We ran PBE0-D3(BJ)/SMD//B3LYP-D4 on the reaction of the F⁻ anion with Si(OH)₃–OSiF₃ (model compound for SiO₂) that cleaves the Si–O linkage in water (explicit solvation by 3 further H2O, 1 mol dm⁻³ etchant, by an associative mechanism) (remark: this method missed its lab check; the change with temperature is unreliable) and found that its log10 of the Eyring rate per bond in s⁻¹ (80 °C, 1 mol/L of etchant) is 6.6.

We ran RPBE//r2SCAN+rVV10 on the removal of one surface atom as MoO2F2(g) on Mo(110), with half a layer of O in threefold hollows (2×1), after adsorbing 7.2 F per nm² (1.12 nm² cell) (remark: not checked against measurements; a rebuilt layer, which a real surface needn't reach; an upper bound) and found that its removal energy (at the easiest site found, with any ligands taken from the surface) is 2.52 eV.

When the surface reaction SiCl₂I(ads) → SiCl₂(ads) + I(ads) on C49-TiSi₂(021) with Si termination (lattice parameters a < c < b) is calculated with harmonic transition-state theory on RPBE//rev-vdW-DF2 (remark: the surface itself rearranges; a bond is so stretched that an adsorbate may be little more than its pieces), the log10 of the forward rate constant in s⁻¹ (200 °C) is 12.1, the log10 of the forward rate constant in s⁻¹ (300 °C) is 12.3 and the log10 of the forward rate constant in s⁻¹ (400 °C) is 12.5.

We ran HSE06-D3//r2SCAN+rVV10 on atomic chlorine on clean a-InGaZnO₄ (adsorbate surface density 0.86 × 10¹⁸ m⁻²) (remark: not checked against measurements; the gap nearly closes, so it's sensitive to the cell and method; one small patch, and a learned potential made the glass) and found that its adsorption energy (negative if bound) is -1.41 eV and its adsorption energy (against half a free Cl2 molecule) is -0.09 eV.

We ran rev-vdW-DF2 on CH₃NH* → CH₃* + NH* on the Si-terminated (101̄1) surface of hexagonal MoSi₂ (remark: this method missed its lab check) and found that its activation barrier from the adsorbed reactant is 2.30 eV.

We ran r2SCAN+rVV10 on the band of the symmetric N-H stretch of weakly hydrogen-bonded NH2 bonded to Al (3 modes per cell) at the reacting site before the step N-H* + Hf(NEtMe)4 → N-Hf(NEtMe)3* + HNEtMe on AlN(101̄0) with all Al on-top sites singly occupied by NH₂ and all N on-top sites by H (supercell cross-section 0.9 nm²) and found that its mean length of the stretching bonds is 1.015 Å, its Cartesian force constant between the bond's two atoms (along the bond) is 40.4 eV/Å² and its hydrogen-bond length from H to N is 2.23 Å.

When α-quartz SiO2(0001) with 9.7 geminal silanols per nm², after replacing 9.7 OH per nm² by Cl (1.44 nm² cell) is calculated with HSE06//r2SCAN+rVV10 (remark: a rebuilt layer, which a real surface needn't reach), the highest occupied level of the slab (relative to vacuum) is -8.71 eV and the lowest unoccupied level of the slab (relative to vacuum) is -1.95 eV.

When dissociation of adsorbed SiH₂F into SiH₂* and F* on Si-terminated t-WSi₂(112) (tetragonal) is calculated with rev-vdW-DF2, the F-Si distance in the transition state (breaking bond) is 1.73 Å, the magnitude of the transition state's imaginary frequency (rigid slab) is 60 cm-1, the net Bader charge on the adsorbate in the transition state is -0.20 e and the zero-point correction to the forward barrier is -0.02 eV.

When the reaction Hf(NEtMe)4 → C12H31HfN4* + H* (by C-H scission; Hf(NEtMe)4 = tetrakis(ethylmethylamido)hafnium) at a full inhibitor layer of butanethiol (bound by BuSH → C4H9* + S* + ½ H2; 2.7 per nm²), less one molecule per cell, on clean tungsten (110) surface (lateral cell area 1.48 nm², under 10 Pa of gas) is calculated with transition-state theory on rev-vdW-DF2//r2SCAN+rVV10 (remark: not checked against measurements; a product has no bond to the surface, and might desorb; assumes that the H is carried off; with estimated vibrations), the log10 of the net rate per site in s⁻¹, ignoring competing reactions (150 °C) is 1.3, the log10 of the net rate per site in s⁻¹, ignoring competing reactions (250 °C) is -0.3 and the log10 of the net rate per site in s⁻¹, ignoring competing reactions (350 °C) is -1.4.

We ran ωB97M-V/SMD//B3LYP-D4 on the aqueous oxidation of the Si-C bond of Si(OH)3-CH2SiH3 (a cluster model of SiC or SiCO) by H2SO5 (3 further explicit waters, etchant at 1 mol/L, its parts already together, multistep oxidation) (remark: this method missed its lab check; probably too high, as this functional overestimates saddles with a long O-O bond) and found that its electronic energy of the second transition state relative to the separated reactants (C-O forms, Si-C breaks, O-O breaks and H transfer) is 85.9 kJ/mol.

We ran r2SCAN+rVV10 on 3.0 HF/nm² adsorbed on hydroxylated monoclinic ZrO₂(1̄11) with an initial bridging-OH coverage of 4.5 nm⁻² (1.33 nm^2 surface supercell) (remark: a rebuilt layer, which a real surface needn't reach; from a provisional projection) and found that its mean ICOHP of the intact back bonds to O before the modification (surface Zr bonded to 1 F of the added atoms) is -4.25 eV and its mean ICOHP of the intact back bonds to O after the modification (surface Zr bonded to 1 F of the added atoms) is -3.91 eV.

When Ca₂GePd₃ (No. 166) (relaxed using the r2SCAN functional) is calculated with r2SCAN + SOC + Boltzmann transport with a constant mean free path (remark: the same calculation in r2SCAN missed its lab check; a component's sign depends on the scattering that is assumed), the ordinary weak-field Hall coefficient at 295 K (negative if electron-like) (field along a) is -4.00 ×10⁻¹⁰ m³/C, the ordinary weak-field Hall coefficient at 295 K (negative if electron-like) (field along c) is -0.410 ×10⁻¹⁰ m³/C and the ordinary weak-field Hall coefficient at 295 K (negative if electron-like) (averaged over directions) is -2.80 ×10⁻¹⁰ m³/C.